First-principles data

B-Ta2O5 (space group C2/c), Cu on Ta's site by r2SCAN (remark: this charge state isn't settled) -> Bader charge of the Cu atom in charge state +4 1.45 e
GeSi3 (space group P-4m2), copper interstitial (Cu(i)), alloy with an ordered atomic arrangement by r2SCAN (remark: may be far off, from a poor partition) -> Bader charge of the Cu atom in charge state +1 0.24 e, Bader charge of the Cu atom in charge state 0 0.05 e
CuCl2(001), top Cu atom (originally bonded to 4 Cl) carrying 2 NMe3, 1.67 nm² surface cell by r2SCAN+rVV10 (remark: a lower magnetic state may exist; a state may be metastable) -> Bader charge of the Cu atom 0.98 e, total ligand charge by Bader partitioning 0.37 e, Δz of the Cu atom (positive outward) 3.63 Å, shortest surface bond of the Cu atom 2.31 Å, N_b(Cu–surface), remaining 1
Dy2O3 (space group Ia-3), interstitial Cu by r2SCAN (remark: this charge state isn't settled) -> Bader charge of the Cu atom in charge state +3 1.15 e, Bader charge of the Cu atom in charge state +2 0.96 e, Bader charge of the Cu atom in charge state +1 0.55 e, Bader charge of the Cu atom in charge state -1 -0.44 e, Bader charge of the Cu atom in charge state -2 -0.80 e
CuI(110), top Cu atom (originally bonded to 3 I) carrying 1 NMe2 (the surface has 1 I fewer), 1.52 nm² surface cell by r2SCAN+rVV10 (remark: includes a rearrangement of the surface) -> Bader charge of the Cu atom 0.44 e, total ligand charge by Bader partitioning -0.41 e, Δz of the Cu atom (positive outward) 0.19 Å, shortest surface bond of the Cu atom 2.48 Å, N_b(Cu–surface), remaining 1
diamond cubic Si (space group Fd-3m), interstitial Cu by r2SCAN (remark: may be far off, from a poor partition) -> Bader charge of the Cu atom in charge state +1 0.21 e, Bader charge of the Cu atom in charge state 0 0.06 e
bare (111) facet of Cu2O, top Cu atom (originally bonded to 1 O) carrying 1 hfac (the surface has 1 H on its O atoms), 1.24 nm² surface cell by r2SCAN+rVV10 -> Bader charge of the Cu atom 0.69 e, total ligand charge by Bader partitioning -0.86 e, Δz of the Cu atom (positive outward) 0.55 Å, shortest surface bond of the Cu atom 1.89 Å, N_b(Cu–surface), remaining 1
ceria (CeO2) (space group Fm-3m), copper interstitial (Cu(i)) by r2SCAN -> Bader charge of the Cu atom in charge state +3 1.15 e, Bader charge of the Cu atom in charge state +2 1.04 e, Bader charge of the Cu atom in charge state +1 0.75 e
sinoite (Si2ON2), copper interstitial (Cu(i)) by r2SCAN (remark: this charge state isn't settled) -> Bader charge of the Cu atom in charge state -2 -0.15 e, Bader charge of the Cu atom in charge state -3 -0.37 e
zinc blende AlP, copper interstitial (Cu(i)) by r2SCAN -> Bader charge of the Cu atom in charge state +1 0.26 e
HfZrO4 (space group P-1), copper substituting for hafnium (CuHf), alloy with an ordered atomic arrangement by r2SCAN -> Bader charge of the Cu atom in charge state +3 1.36 e, Bader charge of the Cu atom in charge state +1 1.34 e, Bader charge of the Cu atom in charge state -2 1.21 e, Bader charge of the Cu atom in charge state -3 0.79 e
γ-InSe (space group R3m), interstitial Cu by r2SCAN+rVV10 -> Bader charge of the Cu atom in charge state +1 0.44 e
α-quartz GeO2 (space group P3121), interstitial Cu by r2SCAN -> Bader charge of the Cu atom in charge state +2 1.24 e, Bader charge of the Cu atom in charge state +1 0.72 e
monoclinic HfO2 (space group P21/c), Cu on Hf's site by r2SCAN (remark: this charge state isn't settled) -> Bader charge of the Cu atom in charge state -1 1.45 e
rhombohedral Sb2Te3, copper interstitial (Cu(i)) by r2SCAN+rVV10 -> Bader charge of the Cu atom in charge state +1 0.21 e
Y3Al5O12 garnet, copper interstitial (Cu(i)) by r2SCAN -> Bader charge of the Cu atom in charge state +2 1.07 e, Bader charge of the Cu atom in charge state +1 0.55 e
cubic Sc2O3 (space group Ia-3), copper interstitial (Cu(i)) by r2SCAN (remark: the guest may have taken a host atom's site) -> Bader charge of the Cu atom in charge state -1 -0.33 e
2H-MoS2 (space group P6_3/mmc), copper substituting for molybdenum (CuMo) by r2SCAN+rVV10 -> Bader charge of the Cu atom in charge state 0 0.67 e, Bader charge of the Cu atom in charge state -1 0.67 e, Bader charge of the Cu atom in charge state -2 0.66 e